First-principles data

Q: What does G0W0@ωB97X-D3(BJ)//ωB97X-D3(BJ) give for gaseous Ni(CO)2(thf) (name: dicarbonyl(tetrahydrofuran)nickel) (remark: not checked against measurements)?
A: The binding energy of occupied level 19 (counted from the highest, with levels of like energy grouped) is 20.6 eV, the binding energy of occupied level 20 (counted from the highest, with levels of like energy grouped) is 20.6 eV, the binding energy of occupied level 21 (counted from the highest, with levels of like energy grouped) is 24.6 eV, the binding energy of occupied level 22 (counted from the highest, with levels of like energy grouped) is 25.8 eV, the binding energy of occupied level 23 (counted from the highest, with levels of like energy grouped) is 32.7 eV and the binding energy of occupied level 24 (counted from the highest, with levels of like energy grouped) is 33.7 eV.

Q: What does G0W0@ωB97X-D3(BJ)//ωB97X-D3(BJ) give for gaseous RhCp(CO)2 (name: dicarbonyl(cyclopentadienyl)rhodium) (remark: not checked against measurements)?
A: The binding energy of occupied level 19 (counted from the highest, with levels of like energy grouped) is 34.4 eV.

Q: What does G0W0@ωB97X-D3(BJ)//ωB97X-D3(BJ) give for gaseous Mn(OH)(acac) (name: (acetylacetonato)(hydroxo)manganese) (remark: not checked against measurements)?
A: The binding energy of occupied level 19 (counted from the highest, with levels of like energy grouped) is 14.0 eV, the binding energy of occupied level 20 (counted from the highest, with levels of like energy grouped) is 14.2 eV, the binding energy of occupied level 21 (counted from the highest, with levels of like energy grouped) is 14.4 eV, the binding energy of occupied level 22 (counted from the highest, with levels of like energy grouped) is 14.5 eV, the binding energy of occupied level 23 (counted from the highest, with levels of like energy grouped) is 14.6 eV and the binding energy of occupied level 24 (counted from the highest, with levels of like energy grouped) is 14.9 eV.

Task: estimate the G0W0@ωB97X-D3(BJ)//ωB97X-D3(BJ) result for gaseous Pd(hfac) (name: (hexafluoroacetylacetonato)palladium) (remark: not checked against measurements).
Answer: binding energy of occupied level 19 (counted from the highest, with levels of like energy grouped) 16.0 eV, binding energy of occupied level 20 (counted from the highest, with levels of like energy grouped) 16.3 eV, binding energy of occupied level 21 (counted from the highest, with levels of like energy grouped) 16.9 eV, binding energy of occupied level 22 (counted from the highest, with levels of like energy grouped) 17.0 eV, binding energy of occupied level 23 (counted from the highest, with levels of like energy grouped) 17.2 eV and binding energy of occupied level 24 (counted from the highest, with levels of like energy grouped) 18.2 eV

Task: estimate the G0W0@ωB97X-D3(BJ)//ωB97X-D3(BJ) result for gaseous RuMeF3 (name: trifluoro(methyl)ruthenium) (remark: not checked against measurements; a ground state's spin is unsure).
Answer: binding energy of occupied level 19 (counted from the highest, with levels of like energy grouped) 16.8 eV, binding energy of occupied level 20 (counted from the highest, with levels of like energy grouped) 16.8 eV, binding energy of occupied level 21 (counted from the highest, with levels of like energy grouped) 17.2 eV, binding energy of occupied level 22 (counted from the highest, with levels of like energy grouped) 23.5 eV, binding energy of occupied level 23 (counted from the highest, with levels of like energy grouped) 35.4 eV and binding energy of occupied level 24 (counted from the highest, with levels of like energy grouped) 36.2 eV

Q: What does G0W0@ωB97X-D3(BJ)//ωB97X-D3(BJ) give for gaseous W(NtBu)2(NMe2) (name: bis(tert-butylimido)(dimethylamido)tungsten) (remark: not checked against measurements)?
A: The binding energy of occupied level 19 (counted from the highest, with levels of like energy grouped) is 17.3 eV, the binding energy of occupied level 20 (counted from the highest, with levels of like energy grouped) is 17.6 eV, the binding energy of occupied level 21 (counted from the highest, with levels of like energy grouped) is 20.2 eV, the binding energy of occupied level 22 (counted from the highest, with levels of like energy grouped) is 22.1 eV, the binding energy of occupied level 23 (counted from the highest, with levels of like energy grouped) is 22.5 eV and the binding energy of occupied level 24 (counted from the highest, with levels of like energy grouped) is 22.9 eV.

Q: What does G0W0@ωB97X-D3(BJ)//ωB97X-D3(BJ) give for gaseous NbF4(NEtMe) (name: (ethylmethylamido)tetrafluoroniobium) (remark: not checked against measurements)?
A: The binding energy of occupied level 19 (counted from the highest, with levels of like energy grouped) is 20.4 eV, the binding energy of occupied level 20 (counted from the highest, with levels of like energy grouped) is 22.8 eV, the binding energy of occupied level 21 (counted from the highest, with levels of like energy grouped) is 25.0 eV, the binding energy of occupied level 22 (counted from the highest, with levels of like energy grouped) is 28.6 eV, the binding energy of occupied level 23 (counted from the highest, with levels of like energy grouped) is 35.0 eV and the binding energy of occupied level 24 (counted from the highest, with levels of like energy grouped) is 35.9 eV.

Q: What does G0W0@ωB97X-D3(BJ)//ωB97X-D3(BJ) give for gaseous MoCl5(OMe2) (name: pentachloro(dimethyl ether)molybdenum) (remark: not checked against measurements)?
A: The binding energy of occupied level 19 (counted from the highest, with levels of like energy grouped) is 17.9 eV, the binding energy of occupied level 20 (counted from the highest, with levels of like energy grouped) is 22.5 eV, the binding energy of occupied level 21 (counted from the highest, with levels of like energy grouped) is 24.2 eV, the binding energy of occupied level 22 (counted from the highest, with levels of like energy grouped) is 24.5 eV, the binding energy of occupied level 23 (counted from the highest, with levels of like energy grouped) is 24.8 eV and the binding energy of occupied level 24 (counted from the highest, with levels of like energy grouped) is 25.2 eV.